Simulation summary

## hydroxylated m-HfO2(-111) slab with 2.3 singly coordinated and 2.3 bridge-bonded OH groups per nm² of surface, surface Hf atom (bonded to 6 O and H; 1.6 Å below the adsorbate-free surface's top heavy atom; one of 2 alike) beside intact adsorbed Si2H6, coverage 0.76 per nm²
HSE06 ΔSCF on r2SCAN+rVV10 geometries results
remark: its lab check passed, but had no case like this; less sure for a transition metal in a compound
Hf 4f7/2 core-level shift with respect to the substrate line: 0.02 eV